First-principles data

Within r²SCAN+D3(BJ), ordered WSe₁.₅Te₀.₅ in Pm, no. 6 is found to have a unit-cell parameter a of 6.072 angstrom, a length of lattice vector b of 3.330 angstrom, a lattice parameter c of 6.724 angstrom, a density ρ of 8.942 g/cm³, a mean nearest-neighbor separation of 2.572 angstrom and a β angle of the conventional unit cell of 90.10 degrees.